Computed values

- CdF2(111), reaction Cd* + F* + Hhfac(g) → Cd(hfac)* + HF(g) at a top Cd atom (originally bonded to 7 F), 1.50 nm² cell: RPBE//r²SCAN+rVV10 (remark: not checked against measurements) reaction energy of the ligand's uptake 0.86 eV
- MgF<sub>2</sub>(110) slab, reaction Mg* + F* + Hhfac(g) → Mg(hfac)* + HF(g) at a top Mg atom (originally bonded to 5 F), periodic surface cell, 1.58 nm² in area: r²SCAN+rVV10 (remark: not checked against measurements) reaction energy of the ligand's uptake -0.69 eV
- chlorinated (-111) facet of m-HfO<sub>2</sub> carrying 9.2 Cl per square nanometre, reaction Hf(OCH3)* + Cl* + CH3OH(g) → Hf(OCH3)2* + HCl(g) at a top Hf atom (originally bonded to 4 O and 3 Cl), periodic surface cell, 1.31 nm² in area: RPBE//r²SCAN+rVV10 (remark: not checked against measurements; includes the strain of a crowded layer; may include a rearrangement of the surface) reaction energy of the ligand's uptake -0.05 eV
- amorphous Al2O3 with 7.2 F per nm², reaction Al* + F* + Sn(acac)2(g) → Al(acac)* + SnF(acac)(g) at a top Al atom (originally bonded to 2 O and 2 F), 1.11 nm² cell: r²SCAN+rVV10 (remark: not checked against measurements; one patch of a glass that a learned potential made; the surface is metastable, as it has a lower form) reaction energy of the ligand's uptake -0.94 eV